Calculations on Sc₄In₃N₇ (C2/m, no. 12) with r²SCAN yield a hole mass (harmonic mean over directions) of 0.498 m_e. Calculations on Pt₄Pd₂Ge₃ (Amm2, no. 38) with PET-OMat-S (machine-learned potential) yield a lowest optical phonon at the zone centre (negative if imaginary) of 46.81 cm⁻¹. With PBEsol, we obtain for Ta₂Cr₃CN₄ (P3m1, no. 156) a magnetic moment of 0.04 μB per atom. With PBEsol, we obtain for CsCl-type RuGa (remark: without LO-TO splitting) a highest zone-center phonon of 223 cm⁻¹. Calculations on PdNi (R3̄m, no. 166) (+1% isotropic strain within the (0001) plane) with PBEsol yield a lattice constant a of 2.683 Å, a lattice constant c of 12.43 Å, a density of 10.62 g/cm³, a mean distance to the nearest neighbour of 2.586 Å, a shortest distance from Pd to its first shell of neighbours of 2.586 Å and a longest distance from Pd to its first shell of neighbours of 2.683 Å. With PBE, we obtain for AlB2-type hafnium diboride (remark: without LO-TO splitting) a highest zone-center phonon of 801 cm⁻¹. With revPBE, we obtain for hexagonal tungstic oxide (P6/mmm, no. 191) a shear modulus (Hill average) of 111.3 GPa, a Young's modulus (Hill average) of 274.2 GPa, an energy relative to the P4/ncc structure of 30.71 meV/atom, a Poisson's ratio (Hill average) of 0.232 and a longitudinal speed of sound in a polycrystal of 7.175 km/s. Calculations on Pt3Hg (Pm-3m) (+1.6% biaxial strain in the (111) plane, other dimensions held) with r²SCAN yield a density of states within about 0.2 eV of the Fermi level of 0.982 states/eV per atom, a mean Fermi velocity of 3.889 10⁵ m/s, an energy relative to the unstrained cell of 11.08 meV/atom and a mean in-plane stress, positive in tension of 6.383 GPa. Calculations on Zn₃Bi₂ (Pn3̄m, no. 224) with LDA yield a volume of 25.5 Å³ per atom. Calculations on PbIn₂ZrO₆ (R32, no. 155) with LDA yield an electron effective mass of 0.86 electron masses. With PBE, we obtain for Mn₂Ti₄Si₂Ge₃ (Ibam, no. 72) a largest spin moment on one atom of 3.000 μB. Calculations on Hf2ZrGeO8 (Amm2) with GW (G0W0@PBEsol) yield a calculated smallest direct gap of 4.050 eV.